Formula; Symmetry; System; Method; Remark; Result
Nb2CaO4; Pbcm; -; r2SCAN; -; "BTE-calculated LTC along the a axis at 300 K using r2SCAN 34.87 W/m-K; b-axis κl at T = 300 K obtained by solving the BTE with the r²SCAN functional 11.52 W/m-K; κL along c at 300 K (r2SCAN-BTE) 32.12 W/m-K; κ-weighted median phonon MFP (r2SCAN, BTE, 300 K) 68.2 nm; average lattice thermal conductivity κL at 300 K without isotope scattering (Boltzmann transport equation, r2SCAN) 26.62 W/m-K; four-phonon (4ph) share of scattering among the phonons responsible for heat transport at 300 K from the Peierls–Boltzmann equation in r2SCAN 2.9 %"
stannite silver zinc tin sulfide; -; -; r2SCAN+rVV10; -; "DOS effective mass of electrons mde 0.15 mₑ; hole density-of-states effective mass 1.78 mₑ; minimum CB to CB+1 separation ΔE_min around the CBM 2.09 eV; electron effective mass in the lightest direction 0.14 mₑ; m*e along the heaviest axis 0.22 mₑ; energy of the lowest opposite-spin conduction state above the conduction band minimum 0.00 eV"
Hf3LiN4; I4/mmm; -; r2SCAN; -; bulk modulus 243 GPa
Ga3Mn2; P4/m; -; r2SCAN; -; V/N 14.5 Å3/atom
AlScMgO4; Imma; -; HSE06; -; "calculated min. direct gap 6.02 eV; ρ 3.56 g/cc; energy relative to the most stable decomposition products 71 meV atom⁻¹"
Pt6MnZr; Fm-3m; -; r2SCAN; -; "CIE 1976 a,b chroma 3; CIELAB L* 82; colour coordinate a* -2; b* -2; lowest principal plasma energy 3.82 eV; ratio of the two largest principal plasma energies (smaller/larger) 1"
Bi3Pd12Mn; P4/mmm; (102) surface plane; r2SCAN; -; surface energy 1.37 J/m^2
Cu2BeGeTe4; I-4; -; r2SCAN with spin-orbit coupling; -; E_inv (r2SCAN, negative for inverted bands) 0.29 eV
ilmenite-type manganese metastannate; -; (0001) surface plane; r2SCAN+U; -; ionization potential 5.01 eV
Ru2TmGe2; I4/mmm; -; phonons alone in r2SCAN, at 300 K; -; electronic mean free path ℓ at T = 300 K calculated with r²SCAN 6.7 nm
CaMnF6; R-3; -; r2SCAN; -; V/N 13.8 Å3/atom
Sn3SrS4; Pm; -; strained cells' levels (r2SCAN, without spin-orbit coupling); -; electron DP constant 1.8 eV
La6ZrO12; R-3; -; r2SCAN; -; net magnetic moment μ 0.11 μB per atom
DyCu4Zn2; I4/mmm; -; linear response in r2SCAN; -; electron-phonon coupling constant λ (r2SCAN) 0.41
ZrCd2O4; C2/m; -; r2SCAN; -; "ρ 6.59 g/cc; energy relative to the most stable decomposition products 101 meV atom⁻¹; cohesive energy (E_coh) 4.96 eV atom⁻¹"
Ag2GaBS4; I-4; -; r2SCAN; -; bulk modulus 81 GPa
AlCo2Na3O6; C2/m; -; r2SCAN+U; -; "ρ 4.60 g/cc; energy relative to the most stable decomposition products 6 meV atom⁻¹"
β-Al2TiO5; Cmcm; -; PBE0; -; net magnetic moment μ 0.00 μB per atom
GdNaGeO4; Pnma; -; r2SCAN; -; calculated electronic band gap 4.28 eV
In6CoO12; R-3; -; r2SCAN; -; formation enthalpy -1.50 eV atom⁻¹
ReCaN3; C2/c; -; r2SCAN; -; V/N 15.5 Å3/atom
PaCo12B6; R-3m; -; r2SCAN, with independent particles; -; "film extinction coefficient at 193 nm 2.12; film refractive index at 193 nm 1.89"
AlSiCN; Pmn21; -; r2SCAN; without LO-TO splitting; highest phonon wavenumber at q = 0 (without LO–TO splitting) 860 cm^-1
Pb3Zr5Si; P6_3/mcm; -; r2SCAN; -; "modulus of rigidity 71 GPa; tensile modulus 176 GPa"
Sr3SbBO3; P63/mmc; -; HSE06; -; HSE06 BTE lattice thermal conductivity κL in the best-conducting direction at 300 K 2.57 W/m-K
La2Cu2Ga; Immm; -; r2SCAN; -; bulk modulus 64 GPa
Nb4V2Si5; Ibam; (130) surface; r2SCAN; -; surface energy 2.40 J/m^2
BaNi2F6; P-31m; -; HSE06; -; "calculated min. direct gap 6.22 eV; bandgap calculated with spin–orbit coupling (SOC) 6.17 eV"
AlGaInSb3; Imm2; -; r2SCAN+rVV10; -; bulk modulus 53 GPa
CdMgSe2; P-4m2; (001) surface plane; r2SCAN+rVV10; -; surface energy 0.63 J/m^2
SnNiMn; F-43m; -; G0W0 from PBEsol; -; "excited-electron lifetime at 2 eV from one-shot GW on top of PBEsol 4.6 fs; inelastic mean free path λ for electrons at 2 eV from one-shot GW with a PBEsol starting point 1.8 nm; inelastic mean free path λ for electrons at 5 eV from one-shot GW with a PBEsol starting point 1.3 nm; hole lifetime at 2 eV (G0W0 on PBEsol) 3.4 fs; hole IMFP at 2 eV from PBEsol-based G0W0 0.4 nm; PBEsol-based G₀W₀ electron inelastic mean free path ratio (majority over minority spin) at 2 eV 6.8"
Al2NdGe2; P-3m1; (0001) surface plane; r2SCAN+rVV10; -; surface energy 0.97 J/m^2